Simulation summary

Compound, Method, Interface energy [J/m²]
MgY on a GaN(10-10) substrate, r²SCAN, -1.07
WNi4 on β-Ga2O3(-201), r²SCAN, 2.09
TiAl on a β-Ga2O3(001) substrate, r²SCAN, -2.14
Sm on ZnO(10-10), r²SCAN, -9.42
TaRh3 on an AlGaN2(0001) substrate, r²SCAN, 2.05
Y3Ge5 on a 6H-SiC(000-1) substrate, r²SCAN, 1.72
Ag3In on a Ge(110) substrate, r²SCAN, 0.69
MgGa2 on GaN(10-10), r²SCAN, 0.95
ScB12 on a SiGe(110) substrate, r²SCAN, 1.58
IrO2 on a ZnTe(110) substrate, r²SCAN, -0.93
Zr2Ga on a Si(111) substrate, r²SCAN, -0.11
NbSn2 on a ZnO(0001) substrate, r²SCAN, -0.19
ZrN on a H-terminated diamond(110) substrate, r²SCAN, 0.67
"Lu3Si5 on a Si(001) substrate, with C segregation", r²SCAN, 1.03
Gd3Si5 on ZnTe(110), r²SCAN, -0.32
"TiSi2 on a Si(111) substrate, with In segregation", r²SCAN, 1.37
Ti5Si3 on a c-BN(001) substrate, r²SCAN, 3.64
CrB2 on a 4H-SiC(0001) substrate, r²SCAN, 1.80
Pt2Ga3 on 6H-SiC(0001), r²SCAN, 1.41
TiNi on a CdZnTe2(001) substrate, r²SCAN, 1.08
Pd2B on CdTe(110), r²SCAN, 0.52
"GdSi2 on a Si(110) substrate, with Al segregation", r²SCAN, 0.65
TiB2 on an InGaAs2(001) substrate, r²SCAN, 2.20
ZrCu5 on an AlGaSb2(001) substrate, r²SCAN, 0.58